Computed values

- NbSbO4 [P-1, no. 2]: r2SCAN shifted to the HSE06 gap index of refraction at 589 nm for light polarized 49° from the c-axis 2.28, index of refraction at 589 nm for light polarized 41° from the c-axis 2.32, index of refraction at 589 nm along a principal axis tilted 31° from a 2.40
- Ni21InB20 (nickel indium boride) [Pm-3m, no. 221]: r²SCAN G-modulus 103 GPa, tensile modulus 268 GPa, Poisson coefficient 0.30, density 7.21 g/cm³, bulk modulus (K) 229 GPa, A^U 0.10
- intermetallic La5Pt4Au [Immm, no. 71]: r²SCAN unscreened intraband plasma energy 4.55 eV, minimum Drude plasma frequency over polarization directions 4.34 eV, first (lowest) plasmon energy 2.53 eV, above-plasmon transparency window width 0.00 eV, localised surface plasmon Q factor (−ε_1/ε_2) for 633 nm light 1.1, solar absorptance at zero transmittance 40 %
- intermetallic Sr2Ir3PtGa4 [P-4m2, no. 115], 193Ir Mössbauer spectrum: r²SCAN average isomer shift relative to Ir metal 0.62 mm/s
- intermetallic La2Sn3 [P-1, no. 2]: r²SCAN E_form -0.84 eV atom⁻¹
- Ba4RhO6 (barium rhodium oxide) [I4/mmm, no. 139]: r²SCAN CIELAB lightness L* 42, CIELAB a* 4, colour coordinate b* -5, chroma in the CIE L*a*b* colour space 7
- intermetallic ZnGaAl [I4mm, no. 107]: r²SCAN intraband plasma frequency 11.63 eV, √⟨v_F²⟩ 15.8 ×10⁵ m/s, ρ·λ 6.03 ×10⁻¹⁶ Ω m², minimum plasma frequency 11.18 eV, plasma frequency along the direction where it is highest 11.84 eV, ρ × λ (best axis) 5.88 ×10⁻¹⁶ Ω m²
- InSnF5 [Immm]: r²SCAN a-axis hole effective mass 0.76 mₑ, c-axis hole effective mass 2.1 mₑ, effective hole mass parallel to b 12 mₑ
- Rb3K3PbI8 (rubidium potassium lead iodide) [R-3m, no. 166]: r2SCAN+rVV10 number of electrons in occupied 4p states per Rb atom 6.0, band center ε_4p − E_VBM of occupied Rb states -9.77 eV, number of electrons in occupied 3p states per K atom 6.0, band center ε_3p − E_VBM of occupied K states -12.60 eV, number of electrons in occupied 6s states per Pb atom 2.0, band center ε_6s − E_VBM of occupied Pb states -6.50 eV
- intermetallic CaAgZn2Al2 [P-3m1, no. 164]: r²SCAN reflectance at 450 nm 57 %, reflectance at 550 nm 67 %, reflectance at 633 nm 67 %, reflectance at 650 nm 66 %
- NaPmS2 (sodium promethium sulfide) [R-3m, no. 166]: r2SCAN shifted to the HSE06 gap long-wavelength refractive index 2.23, high-frequency dielectric constant 4.99, RI at 589 nm 2.35, static electronic birefringence 0.122, birefringence Δn at 589 nm 0.151, Abbe value 14
- Pb2(SeO4)F2 [C2/c]: r²SCAN single-crystal elastic constant C11 87.9 GPa, single-crystal elastic constant C12 59.3 GPa, single-crystal elastic constant C13 51.3 GPa, single-crystal elastic constant C22 84.0 GPa, single-crystal elastic constant C23 45.9 GPa, single-crystal elastic constant C33 97.1 GPa
- Sn2NaSbBr8 [P2/m, no. 10]: r2SCAN+rVV10 electron effective mass m_e* at 3° to [101] 0.21 mₑ, electron effective mass m_e* at 7° to [10−1] 2.7 mₑ, electron effective mass along b 5.0 mₑ
- LaY2Cu4Ge4 (lanthanum yttrium copper germanide) [Immm, no. 71]: r²SCAN interband ε_2 at 0.5 eV 41, interband ε_2 at 0.75 eV 19, interband ε_2 at 1 eV 13, interband ε_2 at 1.25 eV 14, interband ε_2 at 1.5 eV 18, interband ε_2 at 2 eV 16
- Cr2SiO4 [Fddd]: r2SCAN+U c-axis hole effective mass 3.2 mₑ, effective hole mass parallel to b 4.3 mₑ, a-axis hole effective mass 42 mₑ
- intermetallic CaIn15Sn4 [P4/mmm, no. 123]: r²SCAN unscreened intraband plasma energy 5.90 eV, minimum Drude plasma frequency over polarization directions 5.35 eV, first (lowest) plasmon energy 11.44 eV, localised surface plasmon Q factor (−ε_1/ε_2) for 633 nm light 1.8, solar absorptance at zero transmittance 13 %, light transmittance τ_v of a 10 nm layer 13 %